Compound	Space group	System	Theory	Remark	Result
Ru3CoCu6Al2	Cm	-	HSE	doubtful	cell volume per atom 12.7 Å³/atom
trigonal Nb6Mg3O11	P-3m1, #164	ε_biax = -2.25% in the (0001) plane	HSE	-	calculated bandgap 1.18 eV
trigonal SnHf4S7Se3	P3m1, #156	+2.4% strain along [11-20], no Poisson relaxation	r²SCAN+D3(BJ)	-	calculated min. direct gap 1.575 eV
trigonal In3CuAg8	P3m1, #156	-	MS-B86bl	-	cell volume per atom 18.7 Å³/atom